Calculated properties

HSE06 on r²SCAN geometries gives a Zn atom (bonded to 4 O at 1.94 to 2.05 Å) in amorphous InGaZnO4 of low density (5.24 g/cm³) (defect-free, quenched sample 3) (remark: such values missed their lab check; a learned potential made the glass) an electric quadrupole interaction constant C_Q(⁶⁷Zn) of 30.3 MHz.
r²SCAN predicts that a Zn atom (bonded to 4 O; 3.78 Å from the defect) at an O vacancy holding one H (charge +1; as H on metal; the missing O was bonded to 2 Ga and 2 Zn; nearest metals Zn at 1.6 Å, Zn at 1.9 Å, Ga at 3.1 Å, Zn at 3.1 Å and Ga at 3.2 Å) in amorphous Ga-Zn oxide (Ga:Zn = 1:1) (remark: such values missed their lab check; a learned potential made the glass; includes a lasting rearrangement of the glass) has an electric quadrupole interaction constant C_Q(⁶⁷Zn) of 14.3 MHz and an EFG asymmetry parameter η of 0.51.
r²SCAN gives a Zn atom (with a share of the trapped electrons; neighbours O at 1.97, 2.01 and 2.11 Å; nearest metal Ga at 2.57 Å; 3.63 Å from the defect) at interstitial H (charge -1; as a hydroxyl; nearest metals Zn at 2.4 Å, Zn at 2.5 Å, In at 2.7 Å, Zn at 2.8 Å and Zn at 3.3 Å) in a-InGaZnO (In:Ga:Zn = 1:1:2) (remark: such values missed their lab check; a learned potential made the glass; metals trap two of the electrons, and in HSE06 such forms are almost never as stable as charge +1; includes a lasting rearrangement of the glass) an electric quadrupole interaction constant C_Q(⁶⁷Zn) of -14.6 MHz and an EFG asymmetry parameter η of 0.76.
r²SCAN predicts that a Zn atom (bonded to 4 O; 3.79 Å from the defect) at an O vacancy (charge +2; the missing O was bonded to 4 Zn; nearest metals Zn at 2.0 Å, Zn at 2.4 Å, Zn at 2.4 Å, Zn at 2.5 Å and Zn at 3.2 Å) in amorphous oxide of In and Zn in the atomic ratio 1:5 (remark: such values missed their lab check; a learned potential made the glass; includes a lasting rearrangement of the glass) has an electric quadrupole interaction constant C_Q(⁶⁷Zn) of 16.7 MHz and an EFG asymmetry parameter η of 0.49.